SCAN+rVV10 run on rhombohedral perovskite LaAlO3, Br on the O site, 1 in every 24 substituted (remark: doubtful: it includes the strain energy of another functional's geometry) finished: substitution energy = 9.43 eV